Computed values

vdW-DF2 gives AsH$_{3}$ on O-precovered Ru(0001) (quarter monolayer, hcp hollows, 2×2 periodicity) (molecularly adsorbed at 0.99 per nm²) (remark: at best metastable, as a reacted form is lower in r2SCAN+rVV10) a d$_{min}$(As_ads-Ru_surf) of 2.58 Å.
PBEsol ΔSCF on r²SCAN+rVV10 geometries predicts that a surface Al atom (bonded to 6 Ni and 2 Al, and to N of the adsorbate; 0.2 Å above the adsorbate-free surface's top heavy atom) beside intact adsorbed HNMe2 on bare, unpassivated (110) NiAl (adsorbate coverage of 1.08 per nm²) (remark: its lab check passed, but had no case like this) has an aluminum 2p3/2 core-electron binding energy shift (ΔCEBE) from the same level in the substrate of 0.30 eV.
HSE predicts that polar o-Hf$_{0.5}$Zr$_{0.5}$O$_{2}$ with 6.25% of the cations replaced by Y and 1.56% of the O sites left vacant as compensation (mechanically free, single Hf$_{15}$Zr$_{15}$Y$_{2}$O$_{63}$ SQS, monodomain, long axis as 1, polarization as 3, sign of P taken from the fluorite reference) (remark: not checked against measurements) has a piezoelectric tensor element e33 of -1.19 C/m2, a piezoelectric tensor element e31 of -1.58 C/m2, a piezoelectric tensor element e32 of -1.47 C/m2, a piezoelectric tensor element e15 of -0.26 C/m2 and a piezoelectric tensor element e24 of 0.56 C/m2.
ωB97M-V//ωB97X-D3(BJ) predicts that the exchange reaction In(CH$_{3}$)$_{3}$(g) + SiH$_{2}$Cl$_{2}$(g) → InH(CH$_{3}$)$_{2}$(g) + SiHCl$_{2}$CH$_{3}$(g) (remark: not checked against measurements) has a singlet TS enthalpy relative to isolated reactants (T = 298 K) of 77.2 kJ mol⁻¹.
B2GP-PLYP-D3(BJ)//ωB97X-D3(BJ) gives the gas-phase dissociative electron attachment e⁻ + InMe(NMe2) → In(NMe2)⁻ + CH3 (remark: not checked against measurements) a minimum energy thermochemically required for the reaction at 0 K of 0.58 eV.
rev-vdW-DF2//r²SCAN+rVV10 predicts that H2 adsorbed on amorphous HfO2 with 6.7 OH per nm², carrying the product of O-H* + MoO2Cl2 → O-MoO2Cl* + HCl (1.19 nm² cell) (remark: not checked against measurements; one patch of a glass that a learned potential made) has an E$_{ads}$ of the molecule (negative = bound) of -0.09 eV.
HSE gives the F$_\text{N}$-Va$_\text{Ga}$ associate in GaN (charge +2, spin 3/2, about Cs symmetry, nucleus: N with 4 Ga at 1.94 to 1.96 Å, 2.98 Å from the atom with the most spin, mean of 2 alike) (remark: a state with opposed spins is lower; the ground state is unsure) a ¹⁴N A-tensor eigenvalue of smallest magnitude of 0.81 MHz, a nitrogen-14 hyperfine interaction tensor eigenvalue with the middle absolute value of 0.82 MHz, a ¹⁴N HFC tensor principal value of greatest magnitude of 3.28 MHz and a core contribution to A$_{iso}$(¹⁴N) of -0.78 MHz.
r²SCAN predicts that an H atom (neighbours Zn at 1.66 Å (which has 3 O), Zn at 1.88 Å (4 O); nearest O at 2.56 and 2.57 Å) at interstitial H (charge -1; as H on metal; nearest metals Zn at 1.7 Å, Zn at 1.9 Å, Zn at 2.3 Å, Zn at 2.8 Å and Zn at 3.0 Å) in amorphous gallium zinc oxide with an atomic Ga:Zn ratio of 1:1 (remark: such values missed their lab check, which had only other elements; a learned potential made the glass; usually not the lowest form at this charge; includes a lasting rearrangement of the glass) has a quadrupolar coupling C_Q(²H) of -0.034 MHz and a quadrupolar asymmetry of 0.89.